Computed values

an optimally tuned hybrid (PBE-based, with a spin-orbit correction) predicts that zincblende gallium nitride has a calculated energy difference ΔEg between the smallest direct and fundamental band gaps using the optimally tuned (OT) hybrid of 0.00 eV.

an optimally tuned hybrid (PBE-based) predicts that rocksalt magnesium oxide has a calculated energy difference ΔEg between the smallest direct and fundamental band gaps using the optimally tuned (OT) hybrid of 0.00 eV, an optimally tuned αSR of 34.3 % and a spread of the Wannier function used for tuning of 0.88 Å².

an optimally tuned hybrid (PBE-based, with a spin-orbit correction) gives Ag4TeO5 (space group C2/c) a calculated energy difference ΔEg between the smallest direct and fundamental band gaps using the optimally tuned (OT) hybrid of 0.00 eV.

an optimally tuned hybrid (PBE-based, with a spin-orbit correction) predicts that SrCuSF (space group No. 129) has a calculated energy difference ΔEg between the smallest direct and fundamental band gaps using the optimally tuned (OT) hybrid of 0.00 eV.

an optimally tuned hybrid (PBE-based, with a spin-orbit correction) gives In2Ti2O7 (space group No. 12) a calculated energy difference ΔEg between the smallest direct and fundamental band gaps using the optimally tuned (OT) hybrid of 0.00 eV.

an optimally tuned hybrid (PBE-based, with a spin-orbit correction) gives Sr3B6O11F2 (space group No. 4) a calculated energy difference ΔEg between the smallest direct and fundamental band gaps using the optimally tuned (OT) hybrid of 0.00 eV.

an optimally tuned hybrid (PBE-based, with a spin-orbit correction) gives Sr2BN2I (space group P21/m) a calculated energy difference ΔEg between the smallest direct and fundamental band gaps using the optimally tuned (OT) hybrid of 0.14 eV.

an optimally tuned hybrid (PBE-based, with a spin-orbit correction) gives Mg3MoO6 (space group No. 146) a calculated energy difference ΔEg between the smallest direct and fundamental band gaps using the optimally tuned (OT) hybrid of 0.16 eV.

an optimally tuned hybrid (PBE-based, with a spin-orbit correction) gives LaGaTe2 (space group No. 11) a calculated energy difference ΔEg between the smallest direct and fundamental band gaps using the optimally tuned (OT) hybrid of 0.05 eV.

an optimally tuned hybrid (PBE-based, with a spin-orbit correction) predicts that Sr3Hf2O7 (space group No. 68) has a calculated energy difference ΔEg between the smallest direct and fundamental band gaps using the optimally tuned (OT) hybrid of 0.00 eV.

an optimally tuned hybrid (PBE-based, with a spin-orbit correction) predicts that Ta2As4O15 (space group No. 4) has a calculated energy difference ΔEg between the smallest direct and fundamental band gaps using the optimally tuned (OT) hybrid of 0.05 eV.

an optimally tuned hybrid (PBE-based, with a spin-orbit correction) predicts that RbNa2P (space group No. 59) has a calculated energy difference ΔEg between the smallest direct and fundamental band gaps using the optimally tuned (OT) hybrid of 0.03 eV.